| Formula | Symmetry | System | Theory | Remark | Result |
|---|---|---|---|---|---|
| a-SiO2 surface, OH coverage 4.1 nm⁻² | - | etch step (*O)SiF3 + HF(g) → *OH + SiF4(g) (HF breaking the last Si-O back bond; once the site has reacted with 1 HF), Si site, starting bonds (Å): F 1.56, F 1.57, F 1.57, O 1.59, cell 1.45 nm² | RPBE//r2SCAN+rVV10 | r2SCAN+rVV10 missed its lab check on barriers; one patch of a glass that a learned potential made; one site of one small amorphous model; the saddle covers only part of the step; the surface is metastable, as it has a lower form | intrinsic barrier from the adsorbed state 1.51 eV; E_TS − E_separated reactants 1.13 eV; E_TS − E_products(ads) 1.18 eV |
| gas-phase dissociative ionization e⁻ + MoO2Cl2(NHMe2) → MoOCl2(NHMe2)⁺ + O + 2 e⁻ | - | - | PBE0-D3(BJ)//ωB97X-D3(BJ) | not checked against measurements | 0 K thermochemical limit for the reaction 12.55 eV |
| bare C54 TiSi2(001) surface | - | reaction [C5H4N]* + HfCl4 → Cl* + [C5H4N]HfCl3* at a full inhibitor layer of pyridine (bound by pyridine → C5H4N* + H*; 3.8 per nm²), less one molecule per cell,, 10 Pa gas pressure, 1.57 nm² cell | transition-state theory on rev-vdW-DF2//r2SCAN+rVV10 | not checked against measurements; from a constrained structure, not a true saddle; the slab has a lower form; the top may be a constrained point on the way into the layer; with estimated vibrations | log10 of the forward rate constant from the adsorbed state (s⁻¹) at 250 °C 3.9 |
| amorphous oxide with a metal composition of In:Ga:Zn = 2:3:1 | - | O atom (bonded to 2 Ga and 1 Zn; 3.06 Å from the defect) at an O vacancy holding one H (charge -1; as H on metal; the missing O was bonded to 1 In, 2 Ga and 1 Zn; nearest metals Zn at 1.5 Å, Ga at 1.8 Å, Ga at 2.1 Å, Zn at 2.6 Å and In at 3.6 Å) | HSE06 on r2SCAN geometries | such values missed their lab check; a learned potential made the glass; metals trap two of the electrons, and in HSE06 such forms are almost never as stable as charge +1 | C_Q (e²qQ/h) of ¹⁷O 5.33 MHz |
| amorphous indium gallium oxide with an atomic In:Ga ratio of 2:1 | - | O atom (bonded to 1 In and 3 Ga; 3.79 Å from the defect) at an O vacancy (charge +2; the missing O was bonded to 3 In and 1 Ga; nearest metals Ga at 2.1 Å, In at 2.4 Å, In at 2.6 Å, Ga at 3.2 Å and In at 3.3 Å) | HSE06 on r2SCAN geometries | such values missed their lab check; a learned potential made the glass | C_Q (e²qQ/h) of ¹⁷O -2.53 MHz |
| cubic TaC | Fm-3m | N interstitial migration | PBEsol on rescaled r2SCAN geometries | not checked against measurements | E_m (3D diffusion, without ZPE) 0.98 eV; E_m for 3D diffusion (incl. r2SCAN ZPE) 0.92 eV |
| oxygen vacancy with incorporated hydrogen near the interface between amorphous Al2O3 and the amorphous InGa3Zn2O8 beneath it | - | 1.1 Å into the a-InGa3Zn2O8 from interface 1 | TASK | one site in one model; one charge is only metastable; the glass itself may hold the carrier; the passivant doesn't stay bonded at the defect; includes a wider rearrangement of the stack; an unsure charge correction; the same calculation in HSE06 missed its lab check | (+3/+2) charge transition level above the a-InGa3Zn2O8 VBM 3.57 eV |
| clean Si(111)-2×2 with adatoms | - | band of the Si-Si stretch of SiH2 bonded to Cl and Si (mixed with the motion of the slab's own bonds; one mode per cell) at the reacting site after the step SiH2Cl2(g) → SiH2Cl* + Cl* (at an adatom and the nearest rest atom (bare Si and bare Si)), in-plane cell area of 1.5 nm² | r2SCAN+rVV10 | the product may have lower forms | d_avg of the bonds involved in the stretching mode 2.346 Å; bond-parallel Cartesian force constant k_∥ between the two bonded atoms 8.9 eV/Å²; contribution of the assigned motion to the band 62 % |
| Pca2₁ ZrO2 with 3.12% Y on cation sites and 1.56% F on anion sites | - | stress-free, single Zr31YO63F special quasirandom structure, collective polarization reversal through the nonpolar tetragonal intermediate | r²SCAN | not checked against measurements | ferroelectric switching energy barrier 40.5 meV per formula unit; energy of the switched state referenced to the as-built state, dopants staying on the same sites 3.2 meV per formula unit; P_s = ΔP/2 along the c axis 49.8 μC cm⁻² |
| amorphous indium zinc oxide with an atomic In:Zn ratio of 1:5 | - | O atom (bonded to 1 In and 3 Zn; 3.64 Å from the defect) at an O vacancy (charge +2; the missing O was bonded to 3 In; nearest metals In at 2.1 Å, In at 2.3 Å, In at 2.9 Å, Zn at 2.9 Å and Zn at 3.1 Å) | LAK on r2SCAN geometries | such values missed their lab check; a learned potential made the glass; includes a lasting rearrangement of the glass | C_Q (e²qQ/h) of ¹⁷O -1.68 MHz |
| organosilicate glass (SiCOH) with CH2 as a quarter of its bridges (modelled as Si32C16O48H32) | - | reaction Si-C + HCl → Si-Cl + H-C of one molecule with one Si-C bond, at one 1.87 Å bond picked for a low transition state, with the attacked Si bonded to 2 O and 2 C, and the leaving C to 2 H and 2 Si at angles of 108°, 108° and 120° to the bond, at the transition state | r2SCAN+rVV10 | the glass is a bond-switching model | net charge on the attacked Si by Bader partitioning 2.97 e; Bader charge on the leaving C atom -0.82 e; Bader effective charge of the Cl atom originating from the molecule -0.76 e; Bader charge of the transferred hydrogen -0.05 e |
| the gas-phase dissociative ionization e⁻ + ZnMe(StBu) → Zn(StBu) + CH3⁺ + 2 e⁻ | - | - | ωB97M-V//ωB97X-D3(BJ) | not checked against measurements | 0 K thermochemical limit for the reaction 12.88 eV |
| isolated system of one neutral nickel atom and one neutral bromine atom | - | head-on approach along the lowest potential curve found, at the stated c.m. energy | scalar-relativistic CCSD(T) | not checked against measurements | minimum internuclear distance at a collision energy of 1 eV 1.651 Å; minimum internuclear distance at a collision energy of 3 eV 1.582 Å; minimum internuclear distance at a collision energy of 10 eV 1.436 Å; minimum internuclear distance at a collision energy of 30 eV 1.240 Å; minimum internuclear distance at a collision energy of 100 eV 0.998 Å; minimum internuclear distance at a collision energy of 300 eV 0.795 Å |
| bare (111) face of Pt | - | one impact of a neutral 14.3 eV Xe atom, approach at 45° from perpendicular, extrapolated incoming path passing two first-layer Pt atoms at 1.34 and 1.03 Å, target temperature 0 K, depth increasing inward from the highest host atom | r2SCAN molecular dynamics | one trajectory, not a mean | distance between the projectile and the closest atom at time 1.3 fs 4.42 Å; distance between the projectile and the closest atom at time 16.5 fs 3.88 Å; distance between the projectile and the closest atom at time 30.6 fs 3.43 Å; distance between the projectile and the closest atom at time 44.7 fs 3.05 Å; distance between the projectile and the closest atom at time 59 fs 2.78 Å; distance between the projectile and the closest atom at time 73.6 fs 2.52 Å |
| P21/c monoclinic phase of ZrO2 with Gd dopants on 3.12% of cation sites and Nb co-dopants on 3.12% | - | stress-free, Zr30GdNbO64 SQS supercell, one configuration | HSE06 | not checked against measurements; 4f levels left out | calculated energy band gap (counting any defect levels) 4.63 eV |
| a-InGaZnO4 at a low density of 4.75 g/cm³ | - | Ga atom (neighbours O at 1.81, 1.82 and 1.84 Å; nearest metal In at 3.03 Å; 2.0 Å from the defect) at an O vacancy (charge +1; the missing O was bonded to 2 In and 1 Ga; nearest metals In at 1.8 Å, Ga at 2.0 Å, Zn at 3.0 Å, In at 3.1 Å and Ga at 3.4 Å) | HSE06 on r2SCAN geometries | a learned potential made the glass; this form is never the stable one in HSE06 | local s spin magnetization inside the PAW sphere 0.040 electrons; on-site p spin magnetisation within the PAW radius 0.075 electrons; d-projected spin population within the atomic PAW sphere 0.015 electrons |